DFT results

With B3LYP, we obtain for Ga5Al3As8 in P1 a calculated maximum bandgap in the neighbourhood of the Fermi energy of 2.028 eV and a calculated ε(lowest unoccupied) − ε(highest occupied) of 2.028 eV.